DFT results

At the HSE06 level, Ir on Si's site in beta-Si3N4 (P63/m) (charge -1, spin 1, about Cs symmetry, nucleus: Ir with 5 N at 1.94 to 2.51 Å, part of the defect and with the most spin) (remark: transition-metal guests' couplings missed their lab check; the ground state is unsure; much of the isotropic part may be the PAW potential's error; the PAW potential made test molecules' isotropic parts too large; the orbital term is left out, and may be large; the isotropic part lacks core polarization; in a test radical the isotropic part was over 25% off the all-electron value) shows an isotropic ¹⁹³Ir hyperfine coupling a of -63.8 MHz.